DFT results

Compound & Symmetry & lab value & Method & Formation energy [eV per atom] \\
\hline
monoclinic Co$_{16}$MgGe$_7$O$_{32}$ & Cm & - & HSE06 & -1.6 \\
Ru2WSi & P4/mmm & - & r2SCAN & -0.4 \\
triclinic Ge$_{15}$VTe$_8$Se$_8$ & P1 & - & r2SCAN & -0.1 \\
monoclinic MnSiO$_3$ & C2/c & MnSiO3 (triclinic, P-1): formation enthalpy -1320 kJ/mol (298 K) & HSE06 & -2.6 \\
orthorhombic SnSr$_2$Se$_4$ & Ama2 & - & r2SCAN & -1.5 \\
tetragonal CoCu$_2$Ba$_2$O$_2$S$_2$ & I4/mmm & - & r2SCAN & -1.5 \\
monoclinic ordered V$_3$Sb$_{0.2}$P$_{12.8}$ & C2 & - & r2SCAN & -0.4 \\
hexagonal Bi$_3$Au$_3$Ba & P6$_3$/m & - & r2SCAN & -0.4 \\
monoclinic Zr$_4$N$_3$ & C2/m & - & r2SCAN & -1.7 \\
AcTiO3 & Pm-3m & - & r2SCAN & -3.5 \\
orthorhombic AgLa$_5$Te$_4$ & Immm & - & r2SCAN+rVV10 & -1.5 \\
triclinic Ga$_{11}$FeSe$_{30}$ & P1 & - & r2SCAN+rVV10 & -0.4 \\